Calculated properties

Formula & Space group & System & Functional & Remark & Result \\
\hline
double perovskite Ca2CoTeO6 & - & Ca_{Co}^{×} defect, 40-atom cell & r2SCAN+rVV10 & - & net spin moment of the cell 9 μB; largest spin moment on one atom 2.633 μB \\
strontium lutetium bismuth oxide Sr2LuBiO6 & C2/m, monoclinic & Cd_{Lu} defect, 1 in 4 & optPBE-vdW & doubtful: the moment doesn't fit the electron count, so bands are partly filled on this k-mesh & net spin moment of the cell 0.772 μB; largest spin moment on one atom 0.076 μB \\
zirconium tungstate & Pmn2_1, orthorhombic & La_{Zr} defect, 1 in 4 & HLE16 & - & net spin moment of the cell 1.002 μB; largest spin moment on one atom 0.275 μB \\
hexagonal YGaO3 & P6_3cm, hexagonal & Hg_{Ga} defect, 1 in 6 & DFT (LDA) & - & net spin moment of the cell 1 μB; largest spin moment on one atom 0.167 μB \\
double perovskite Cs2NaFeCl6 & Fm-3m & neutral Cs interstitial, 30-atom cell & DFT (PBEsol) & - & net spin moment of the cell 14 μB; largest spin moment on one atom 3.811 μB \\
BaSrTiS4 & P21/m & Y substituting for Sr, 1 in 4 & DFT (PBEsol) & doubtful: the moment doesn't fit the electron count, so bands are partly filled on this k-mesh & net spin moment of the cell 0.849 μB; largest spin moment on one atom 0.212 μB \\
lead(II) oxide & P2_12_12_1, orthorhombic & In_{Pb} defect (site 2 of 2), 1 in 16 & DFT (r2SCAN) & - & net spin moment of the cell 1 μB; largest spin moment on one atom 0.118 μB \\
Li3PS4 & Pmn21 & I substituting for S (site 2 of 3), 1 in 16 & DFT (LDA) & - & net spin moment of the cell 0.998 μB; largest spin moment on one atom 0.227 μB \\
TiTaNiAl5 intermetallic & P4/mmm, tetragonal & Cd_{Al} defect (next to 8 Al and 4 Ta), 1 in 20 & DFT (PBEsol) & doubtful & net spin moment of the cell 3.382 μB \\
copper(II) tantalate & P-1, triclinic & Hf_{Ta} defect, 1 in 8 & r2SCAN+rVV10 & not the ground state & net spin moment of the cell 3 μB; largest spin moment on one atom 0.687 μB \\
yttrium silver tungsten oxide YAgW2O8 & C2/m, monoclinic & V_{O}^{×} defect (site 4 of 5), 24-atom cell & DFT (r2SCAN) & - & net spin moment of the cell 2 μB; largest spin moment on one atom 0.596 μB \\
ordered Sc0.5In0.5N & R3m, rhombohedral & Si_{N} defect (site 1 of 8), 1 in 24 & r2SCAN+D3(BJ) & doubtful: the cell isn't fully relaxed & net spin moment of the cell 0.833 μB; largest spin moment on one atom 0.244 μB \\
ordered Mg0.4Zn0.6S0.8Se0.2 & Cm, monoclinic & V_{Zn}^{×} defect (next to 3 S and 1 Se), 30-atom cell & PBEsol+SOC & doubtful: the moment doesn't fit the electron count, so bands are partly filled on this k-mesh & net spin moment of the cell 1.395 μB; largest spin moment on one atom 0.274 μB; largest orbital moment on one atom, in size 0.017 μB \\
ordered Ge0.5Si0.5O2 & P-42_1m, tetragonal & V_{Ge}^{×} defect, 24-atom cell & DFT (LDA) & doubtful: the moment doesn't fit the electron count, so bands are partly filled on this k-mesh & net spin moment of the cell 3.615 μB; largest spin moment on one atom 0.515 μB \\
ordered Mg0.5Zn0.5SiO3 & C2/c, monoclinic & In_{Zn} defect, 1 in 4 & DFT (PBEsol) & doubtful: the cell isn't fully relaxed & net spin moment of the cell 0.780 μB; largest spin moment on one atom 0.185 μB \\
AgBSe2 & - & Ge_{B} defect in a sheet, 1 in 8 & mBEEF & - & net spin moment of the cell 1 μB; largest spin moment on one atom 0.159 μB \\
InAl3PAs3 & P3m1 & neutral As vacancy (site 2 of 3), 32-atom cell & DD-RSH-CAM & doubtful & net spin moment of the cell 0.500 μB; largest spin moment on one atom 0.044 μB \\
Ga3Al3P4As2 & Pm, monoclinic & V_{Al}^{×} defect (site 3 of 3), 24-atom cell & DFT (PBEsol) & doubtful & net spin moment of the cell 0.109 μB; largest spin moment on one atom 0.037 μB \\
Na4NiTeO6 & P-1, triclinic & V_{O}^{×} defect (site 3 of 6), 48-atom cell & r2SCAN+rVV10 & - & net spin moment of the cell 8 μB; largest spin moment on one atom 1.664 μB \\
CuMn2InSe4 & I-42m & neutral O interstitial, 32-atom cell & optPBE-vdW & - & net spin moment of the cell 0.000 μB; largest spin moment on one atom 4.007 μB \\
NaMnCl3 & R-3 & neutral Na vacancy, 30-atom cell & DFT (r2SCAN) & - & net spin moment of the cell 29 μB; largest spin moment on one atom 4.572 μB \\
potassium carbide KC & I4_1/acd, tetragonal & P_{C} defect, 1 in 16 & DFT (PBEsol) & - & net spin moment of the cell 1 μB; largest spin moment on one atom 0.210 μB \\
Ba2AgO6I & R-3, rhombohedral & V_{Ba}^{×} defect, 40-atom cell & r2SCAN+D3(BJ)-ATM & doubtful: the moment doesn't fit the electron count, so bands are partly filled on this k-mesh & net spin moment of the cell 0.741 μB; largest spin moment on one atom 0.091 μB \\
LiNbO3-type ZnTiO3 & R3c & Mo substituting for Zn, 1 in 8 & DFT (r2SCAN) & - & net spin moment of the cell 2 μB \\
Ruddlesden-Popper strontium orthotitanate & - & K_{Sr} defect, 1 in 10 & LDA+U & doubtful: the moment doesn't fit the electron count, so bands are partly filled on this k-mesh & net spin moment of the cell 0.704 μB; largest spin moment on one atom 0.071 μB \\
monoclinic indium niobate & - & Ni_{In} defect, 1 in 4 & DFT (r2SCAN) & - & net spin moment of the cell 3 μB; largest spin moment on one atom 1.991 μB \\
oxide argyrodite Li6PO5Br & - & V_{P}^{×} defect, 52-atom cell & TASK & - & net spin moment of the cell 5 μB; largest spin moment on one atom 1.083 μB \\
scandium gold oxide ScAuO3 & Cmmm, orthorhombic & Zn_{Au} defect (site 2 of 2), 1 in 6 & r2SCAN+rVV10 & - & net spin moment of the cell 1 μB; largest spin moment on one atom 0.188 μB \\
ZrTeS4 & - & Sb substituting for S (next to 2 Te and 1 Zr) in a sheet, 1 in 48 & DFT (LDA) & - & net spin moment of the cell 1 μB; largest spin moment on one atom 0.492 μB \\
ordered Ga1.5Al1.5NP2 & Pm, monoclinic & V_{Al}^{×} defect (site 1 of 3), 24-atom cell & DFT (r2SCAN) & doubtful: the moment doesn't fit the electron count, so bands are partly filled on this k-mesh & net spin moment of the cell 1.89 μB; largest spin moment on one atom 0.235 μB \\
cesium lithium zirconium fluoride CsLiZrF6 & P312, trigonal & Li_{i}^{×} defect, 27-atom cell & DFT (PBEsol) & - & net spin moment of the cell 1 μB \\
Ba3Al2Sn3 intermetallic & P2_1/m, monoclinic & V_{Ba}^{×} defect (12-fold site), 32-atom cell & r2SCAN+D3(BJ) & - & net spin moment of the cell 0.000 μB; largest spin moment on one atom 0.013 μB \\